Computed values

DFT (r2SCAN) gives HfTi2B6 (P6/mmm) a ΔH_f of -1.09 eV atom⁻¹.
DFT (r2SCAN) gives Mo6Co16Si7 (Fm-3m) a ΔH_f of -0.23 eV atom⁻¹.
r2SCAN+rVV10 gives TlAu2SeBr (P21/m) a ΔH_f of -0.29 eV atom⁻¹.
DFT (r2SCAN) predicts that ZrNbAl (P4/nmm) has a ΔH_f of -0.33 eV atom⁻¹.
r2SCAN+U predicts that FeSb2O6 (P-31m) has a ΔH_f of -1.61 eV atom⁻¹.
r2SCAN+rVV10 gives Ca5GeAs2 (Cmcm) a ΔH_f of -1.13 eV atom⁻¹.
DFT-PBE predicts that SrBiO3 (P21/c) has a ΔH_f of -1.82 eV atom⁻¹.
DFT (r2SCAN) gives TaNi2Zn (Fm-3m) a ΔH_f of -0.26 eV atom⁻¹.